At the r2SCAN molecular dynamics level, the recoil ejection of Cl from the surface of initially bare Ru(0001), then modified (added Cl: 15.9 per nm²) (kick along the outward normal to the Cl atom, which has 1 Cl-Ru bond to the surface and is outermost, 0.76 nm² cell at 0 K, one trajectory after a recoil of 3.496 eV) shows a rise of the Cl (at 174.78 fs) of 3.53 Å.
According to r2SCAN molecular dynamics, the recoil ejection of Cl from the surface of chlorinated monoclinic HfO2(-111), with 2.3 terminal Cl and 6.9 bridging Cl per nm² (kick along the outward normal to the Cl atom, which has 3 Cl-Hf bonds to the surface and lies 0.47 Å below the highest atom, 1.31 nm² cell at 0 K, one trajectory after a recoil of 5.999 eV) (remark: the fragment may still share charge with the slab where its flight was stopped) has a rise of the Cl (at 9.34 fs) of 0.52 Å, a rise of the Cl (at 19.93 fs) of 1.06 Å, a rise of the Cl (at 32.05 fs) of 1.59 Å, a rise of the Cl (at 43.55 fs) of 2.03 Å, a rise of the Cl (at 59.26 fs) of 2.55 Å and a rise of the Cl (at 76.92 fs) of 3.07 Å.
At the r2SCAN molecular dynamics level, the recoil ejection of Cl from the surface of AlN(0001), with NH2 on three in four of the top Al atoms and NH3 on the rest, then modified (NH2 replaced by Cl: 1.0 per nm²) (kick along the outward normal to the Cl atom, which has 1 Cl-Al bond to the surface and lies 0.22 Å below the highest atom, 1.00 nm² cell at 0 K, one trajectory after a recoil of 6.736 eV) shows a rise of the Cl (at 8.78 fs) of 0.52 Å, a rise of the Cl (at 17.78 fs) of 1.04 Å, a rise of the Cl (at 26.78 fs) of 1.53 Å, a rise of the Cl (at 37.28 fs) of 2.07 Å, a rise of the Cl (at 46.28 fs) of 2.51 Å and a rise of the Cl (at 58.28 fs) of 3.06 Å.